DFT results

In experiments on Bi2Te2Se (R-3m), a = 4.28, c = 29.86 Å (tetradymite type, hexagonal axes) and the density is 8.08 g/cm³ (kawazulite, calculated from X-ray cell). kawazulite (Bi2Te2Se) was studied in r²SCAN+D3(BJ), where its lattice constant a equals 4.303 angstrom, its lattice constant c equals 30.82 angstrom, its mass per unit volume equals 7.583 g/cm^3, its mean nearest-neighbor separation equals 3.052 angstrom and its mean interlayer d-spacing equals 10.27 angstrom.

Within PBEsol, an iron substitutional on cobalt in CoTe [P6_3/mmc] (x_Fe = 25%) (remark: doubtful) is found to have a lattice constant a of 3.836 angstrom, a lattice constant c of 5.228 angstrom, a ⟨d⟩ from the doped site to its 8 NNs of 2.575 angstrom and a ΔV_atom/V_atom of -0.315 %.

Within PBEsol, a platinum substitutional on nickel in NbNiSi [F-43m] (1 of 8 replaced) is found to have a lattice constant a of 5.656 angstrom, a ⟨d⟩ from the doped site to its 8 NNs of 2.579 angstrom and a ΔV_atom/V_atom of 2.232 %.

Hf2TiC3 [P-3m1] was studied in PBEsol, where its lattice constant a equals 3.193 angstrom and its lattice constant c equals 7.788 angstrom.

Within LDA, Sn3Si5 [R3m] (ε_biaxial = +1.6%, strain plane (0001)) is found to have a lattice constant a of 4.182 angstrom and a lattice constant c of 40.01 angstrom.

Within PBEsol, a phosphorus substitutional on tellurium (3-fold site) in a sheet of Sb2SeTe2 (1 of 14 replaced) is found to have a lattice constant a of 4.129 angstrom, a thickness excluding van der Waals radii of 7.281 angstrom, a ⟨d⟩ from the doped site to its 3 NNs of 2.614 angstrom and a change in the in-plane area per atom of -1.588 %.

Experiment gives TeO2 (P41212) a = 4.81, c = 7.613 Å (paratellurite, tetragonal). alpha-TeO2 was studied in PBE, where its lattice constant a equals 4.976 angstrom and its lattice constant c equals 7.628 angstrom.

Within PBEsol, a platinum substitutional on lithium in LiMgVO4 [Cmcm] (1 of 4 replaced) is found to have a lattice constant a of 5.642 angstrom, a unit-cell edge length b of 8.536 angstrom, a lattice constant c of 6.428 angstrom, a ⟨d⟩ from the doped site to its 4 NNs of 2.068 angstrom and a ΔV_atom/V_atom of 3.286 %.

Within PBE+D3(BJ), SnPt2SSe5 [Cm] is found to have a lattice constant a of 19.53 angstrom, a unit-cell edge length b of 3.765 angstrom, a lattice constant c of 5.190 angstrom, a mass per unit volume of 8.143 g/cm^3, a mean nearest-neighbor separation of 2.512 angstrom and a cell angle beta (conventional cell) of 90.36 °.

Within PBE, Pb3C2Ge [P3m1] is found to have a lattice constant a of 3.980 angstrom, a lattice constant c of 10.30 angstrom, a mass per unit volume of 8.436 g/cm^3, a mean nearest-neighbor separation of 2.397 angstrom and a minimum distance between any two atoms of 2.293 angstrom.

B substituting for Si (site 3 of 3) in SnSi6Ge7 [C2] (8.33% B) was studied in PBEsol, where its lattice constant a equals 12.39 angstrom, its unit-cell edge length b equals 5.554 angstrom, its lattice constant c equals 8.803 angstrom, its ⟨d⟩ from the doped site to its 4 NNs equals 2.122 angstrom and its ΔV_atom/V_atom equals -3.117 %.

ScAlN2 [P4/mmm] was studied in PBEsol, where its lattice constant a equals 3.033 angstrom, its lattice constant c equals 4.310 angstrom, its mass per unit volume equals 4.185 g/cm^3, its mean nearest-neighbor separation equals 2.145 angstrom and its average bond length from Al to its 6 closest atoms equals 2.148 angstrom.

Within r2SCAN, an aluminum substitutional on zinc in ZnTe (1 of 16 replaced) is found to have a lattice constant a of 6.140 angstrom, a ⟨d⟩ from the doped site to its 4 NNs of 2.691 angstrom and a ΔV_atom/V_atom of 1.254 %.

A germanium substitutional on silicon (site 1 of 2) in ScSi2NbO8 [I-4m2] (1 of 6 replaced) was studied in r2SCAN, where its lattice constant a equals 6.514 angstrom, its lattice constant c equals 5.970 angstrom, its ⟨d⟩ from the doped site to its 4 NNs equals 1.727 angstrom and its ΔV_atom/V_atom equals 1.412 %.

Sr2Br3I [P-6m2] was studied in r2SCAN, where its lattice constant a equals 5.287 angstrom, its lattice constant c equals 12.19 angstrom, its mass per unit volume equals 3.050 g/cm^3, its mean nearest-neighbor separation equals 3.010 angstrom and its average bond length from Br to its 2 closest atoms equals 3.012 angstrom.

Within PBE+D3(BJ), a mercury substitutional on gallium (site 3 of 4) in Ga4Te2SeS [P3m1] (x_Hg = 6.25%) is found to have a lattice constant a of 3.924 angstrom, a lattice constant c of 16.00 angstrom, a ⟨d⟩ from the doped site to its 4 NNs of 2.616 angstrom and a ΔV_atom/V_atom of 0.454 %.